| compound | space group | case | functional | remark | result |
|---|---|---|---|---|---|
| Fe3Co3Pd2 | P4mm | pressure: 3 GPa | DFT (r2SCAN) | - | mean density of states in a window of roughly ±0.2 eV centred on E_F 0.451 states/eV per atom; spin polarisation near the Fermi level -45.05 %; highest spin moment of any atom 3.126 μ_B |
| TaNbCo6 | Pmm2 | - | DFT (r2SCAN) | - | mean density of states in a window of roughly ±0.2 eV centred on E_F 0.711 states/eV per atom; spin polarisation near the Fermi level -49.66 %; Hill shear modulus 85.62 GPa; aggregate Young's modulus Y (VRH) 225.7 GPa; highest spin moment of any atom 1.516 μ_B; Hill-averaged Poisson ratio 0.318 |
| HfZr4Zn | P4/mmm | - | DFT (r2SCAN) | - | mean density of states in a window of roughly ±0.2 eV centred on E_F 1.236 states/eV per atom |
| Au3Ge | Pmmn | - | DFT (r2SCAN) | doubtful: it relaxed to a cell whose proportions differ from the given one's by over 8% | mean density of states in a window of roughly ±0.2 eV centred on E_F 0.230 states/eV per atom |
| Ni2AgCu5 | Pmm2 | uniaxial strain ε = -3% along [100] | r2SCAN+rVV10 | - | mean density of states in a window of roughly ±0.2 eV centred on E_F 0.486 states/eV per atom |
| NbIrCo2 | Amm2 | +2% strain along the [010] axis, no transverse cell relaxation | optB88-vdW | - | mean density of states in a window of roughly ±0.2 eV centred on E_F 0.859 states/eV per atom |
| KOsO3 | Pm-3m | - | hybrid DFT (HSE06) | - | mean density of states in a window of roughly ±0.2 eV centred on E_F 0.479 states/eV per atom; Hill shear modulus 106.8 GPa; aggregate Young's modulus Y (VRH) 277.0 GPa; elastic tensor component C11 375.7 GPa; elastic tensor component C12 153.5 GPa; elastic tensor component C44 104.0 GPa |
| TiTaSTe3 | P3m1 | on the lattice of ZrTaSTe3 | DFT (r2SCAN) | - | mean density of states in a window of roughly ±0.2 eV centred on E_F 0.642 states/eV per atom |
| Mo7RhNi2 | P3m1 | - | DFT (r2SCAN) | - | mean density of states in a window of roughly ±0.2 eV centred on E_F 0.969 states/eV per atom |
| WAsBi | I4/mmm | on the lattice of WSbBi | SCAN+rVV10 | - | mean density of states in a window of roughly ±0.2 eV centred on E_F 0.675 states/eV per atom |
| MoNb3CrN5 | Imm2 | - | DFT (r2SCAN) | - | mean density of states in a window of roughly ±0.2 eV centred on E_F 0.392 states/eV per atom; spin polarisation near the Fermi level 15.05 %; highest spin moment of any atom 2.806 μ_B |
| TiVIr6 | P-6m2 | at 5 GPa | MS1 | - | mean density of states in a window of roughly ±0.2 eV centred on E_F 0.582 states/eV per atom |
| Hf8NiPd | P4/mmm | uniaxial strain ε = +1% along [110] | DFT (PBEsol) | - | mean density of states in a window of roughly ±0.2 eV centred on E_F 1.012 states/eV per atom; E(ε) − E(0) 0.665 meV per atom; σ (uniaxial, tension positive) 1.070 GPa |
| Hf3Zr3CoSb2 | P-62m | - | DFT (PBEsol) | - | mean density of states in a window of roughly ±0.2 eV centred on E_F 0.752 states/eV per atom |
| Hf2FeSi2 | C2/m | - | DFT (PBEsol) | - | mean density of states in a window of roughly ±0.2 eV centred on E_F 0.502 states/eV per atom |
| Nb2MnFeIr2Al2 | P-4m2 | biaxial ε_∥ = +0.75%, (001) plane | DFT (LDA) | - | mean density of states in a window of roughly ±0.2 eV centred on E_F 0.314 states/eV per atom; spin polarisation near the Fermi level 64.52 %; highest spin moment of any atom 1.039 μ_B; E(ε) − E(0) 1.670 meV per atom; average in-plane stress (tensile positive) 2.459 GPa |
| HfPdNiGa | F-43m | - | hybrid DFT (HSE06) | - | mean density of states in a window of roughly ±0.2 eV centred on E_F 0.458 states/eV per atom; ⟨v_F⟩ 5.132 10⁵ m/s |
| TiMoIrSi3 | Amm2 | - | OFR2 | - | mean density of states in a window of roughly ±0.2 eV centred on E_F 0.569 states/eV per atom |
| Mo2VSe6 | C2/m | - | r2SCAN+rVV10 | - | mean density of states in a window of roughly ±0.2 eV centred on E_F 0.366 states/eV per atom; spin polarisation near the Fermi level 36.70 %; highest spin moment of any atom 1.043 μ_B |
| Ni7Co | R-3m | - | DFT (PBEsol) | - | mean density of states in a window of roughly ±0.2 eV centred on E_F 1.512 states/eV per atom; spin polarisation near the Fermi level -67.73 %; highest spin moment of any atom 1.893 μ_B |
| Sc4IrAu2Zn | R-3m | - | hybrid DFT (HSE06) | - | mean density of states in a window of roughly ±0.2 eV centred on E_F 0.501 states/eV per atom |
| W3Co2Al3 | P-62m | - | HISS | - | mean density of states in a window of roughly ±0.2 eV centred on E_F 0.327 states/eV per atom |
| La4Au3Zn | Pmm2 | - | HSEsol+SOC | - | mean density of states in a window of roughly ±0.2 eV centred on E_F 0.627 states/eV per atom |
| Pd2C | I4/mcm | - | PBEsol+SOC | - | mean density of states in a window of roughly ±0.2 eV centred on E_F 0.533 states/eV per atom |